DFT results

B2GP-PLYP-D3(BJ)//ωB97X-D3(BJ) run on gas-phase dissociative electron attachment e⁻ + AuMe(N2) → Au(N2) + CH3⁻ (remark: not checked against measurements; a ligand is only loosely held, with no true bond) finished: thermochemical threshold energy at 0 K = 3.27 eV
r2SCAN-D4//ωB97X-D3(BJ) run on gas-phase dissociative ionization e⁻ + SbH2(NEtMe) → SbH(NEtMe) + H⁺ + 2 e⁻ (remark: not checked against measurements) finished: thermochemical threshold energy at 0 K = 16.14 eV